DFT results

With PBEsol, we obtain for rock-salt titanium mononitride (No. 225) (biaxially strained by +1% in the (001) plane) a D(E) averaged from about 0.2 eV below to about 0.2 eV above EF of 0.412 states/eV per atom, a ⟨vF⟩ of 7.185 10⁵ m/s, a strain energy per atom of 3.864 meV atom⁻¹ and an average in-plane stress (tensile positive) of 6.620 GPa. With LDA, we obtain for 1T-palladium ditelluride a D(E) averaged from about 0.2 eV below to about 0.2 eV above EF of 0.482 states/eV per atom and a ⟨vF⟩ of 6.809 10⁵ m/s.